First-principles data

- cubic Laves phase ZrMo2, +0.8% biaxial strain in the (001) plane: r2SCAN meta-GGA crystallographic density Dx 8.539 g/cm³, mean nearest-neighbour (NN) spacing 2.831 Å, minimum first-shell distance around Mo 2.683 Å, first-shell Mo bond distance (max.) 2.706 Å, (001) out-of-plane strain -0.927 % [experiment: unstrained ZrMo2 (C15 Laves, Fd-3m): density 8605 kg/m³, or 8.605 g/cm³ (polycrystal, X-ray density)]
- In4Ga2P3As3 (Cm), -0.5% biaxial strain in the (001) plane: optB86b-vdW (remark: doubtful: the gap is so narrow that the bands may be inverted) average electron effective mass 0.02 m₀
- HfTiO4 (I-4m2), +1% biaxial strain in the (001) plane: DFT (PBEsol) a 3.917 Å, c lattice constant 9.894 Å, crystallographic density Dx 6.353 g/cm³, mean nearest-neighbour (NN) spacing 1.981 Å, minimum first-shell distance around O 1.961 Å, first-shell O bond distance (max.) 2.121 Å [experiment: unstrained HfTiO4 (Pbcn): density 7.21 g/cm³]
- NaLiVF6 (P1): PBE+U a 5.031 Å, b-axis length 8.890 Å, c lattice constant 8.911 Å